DFT results

calcium-ferrite-type CaGa2O4 in Pnma
functional: hybrid DFT (HSE06)
calculated minimum direct band gap: 5.19 eV
calculated band gap including spin-orbit coupling: 5.10 eV
ρ: 5.63 g/cc
signed distance to the hull of all other phases (positive above): 43 meV per atom

ZnGaPS in Pmm2
functional: hybrid DFT (HSE06)
calculated minimum direct band gap: 2.54 eV
calculated band gap including spin-orbit coupling: 2.54 eV

RbIn4As3Te2 in P-4m2, (001) surface
functional: DFT (r2SCAN)
ionization potential (IP): 2.23 eV

Ca6Y2O9 in P-31m, ion: Cu, by: interstitial, directions: 1
functional: r2SCAN (on a learned potential's structures, which DFT didn't relax again where its forces were small, with any size correction from that potential's own relaxations)
interstitial Cu migration barrier along the lowest-energy path: 3.49 eV

Be3Zr2O7 in P-42_1m
functional: hybrid DFT (HSE06)
calculated energy gap: 5.37 eV

Pb4Sn11MoTe16 in I4/mmm
functional: r2SCAN+rVV10
ρ: 6.92 g/cc
signed distance to the hull of all other phases (positive above): 67 meV per atom
cohesive energy of the solid: 3.26 eV/atom
density of states at the Fermi level: 0.10 per eV per atom

KTl3Cl4 in Im-3m, S(Cl) center
functional: the study of a defect (r2SCAN+rVV10, against HSE06's band edges, with one trapped carrier's self-interaction removed)
defect formation energy E_f (E_F at midgap, most favorable chemical potentials): 0.52 eV

Cu5SeS3 in R3m
functional: DFT (r2SCAN)
bulk modulus B: 88 GPa

Ni3Zn in Pm-3m
functional: DFT (r2SCAN)
bulk modulus B: 193 GPa

BaTh5N6 in C2/m
functional: DFT (r2SCAN)
volume: 18.0 Å3/atom

orthorhombic SiS2
functional: r2SCAN+rVV10, without spin-orbit coupling, averaged at 300 K, over all directions
⟨m_h*⟩: 1.81 m_0

Mn2Co5Ir9 in P-6m2
functional: DFT (r2SCAN)
modulus of rigidity (G): 128 GPa
Young's modulus: 330 GPa

MoReO6 in Fm-3m
functional: DFT (r2SCAN)
ρ: 5.88 g/cc
signed distance to the hull of all other phases (positive above): 24 meV per atom
cohesive energy of the solid: 5.67 eV/atom
density of states at the Fermi level: 0.16 per eV per atom

Li2Sr2GaAlN4 in P-1
functional: DFT (r2SCAN)
r2SCAN-calculated ε_inf: 5.32

Sr3BSbN2 in P2_12_12_1, neutral V(N) center
functional: r2SCAN+rVV10
change in total supercell magnetisation on introducing a vacancy: 1 μB

LiSiB6 in Imma, (110)-oriented surface
functional: DFT (r2SCAN)
remark: may be polar
surface energy γ: 2.26 J/m^2